Computed values

When the (10-11) surface plane of AlGaO<sub>3</sub> (space group No. 148) (12.2 Å thick) is calculated with DFT-PBE, the γ<sub>surf</sub> is 1.63 J/m2. We ran DFT (r2SCAN) on the (10-10) surface plane of MoTiN<sub>2</sub> (space group No. 164) (4.9 Å thick) (remark: doubtful: it includes the strain energy of another functional's geometry) and found that its γ<sub>surf</sub> is 1.97 J/m2. We ran DFT-PBEsol on the (010) surface plane of RuWO<sub>4</sub> (space group No. 65) (13.7 Å thick) and found that its γ<sub>surf</sub> is 1.20 J/m2. When the (100) surface plane of PdCoGe<sub>2</sub> (space group No. 4) (9.5 Å thick) is calculated with DFT-PBE (remark: doubtful: it includes the strain energy of another functional's geometry), the γ<sub>surf</sub> is 0.89 J/m2. We ran SevenNet-0 (machine-learned potential) on the (11-20) surface plane of Al<sub>2</sub>InBSb<sub>4</sub> (space group No. 160) (10.5 Å thick) and found that its γ<sub>surf</sub> is 0.19 J/m2. When the (100) surface of tetragonal Fe2As (space group P4/nmm) (9.2 Å film) is calculated with PET-OMat-S (machine-learned potential), the γ<sub>surf</sub> is 1.37 J/m2. When the (001) surface plane of rock salt lithium fluoride (22.0 Å thick) is calculated with DFT-PBE (remark: doubtful: it includes the strain energy of another functional's geometry), the γ<sub>surf</sub> is 0.25 J/m2. In the lab, LiF (Fm-3m) shows a surface energy of 0.34 J/m² (single crystal, solid-vapour). We ran DFT (LDA) on the (0001) surface plane of SnNi<sub>3</sub> (space group No. 194) (8.4 Å thick) (remark: doubtful: it includes the strain energy of another functional's geometry) and found that its γ<sub>surf</sub> is 2.06 J/m2.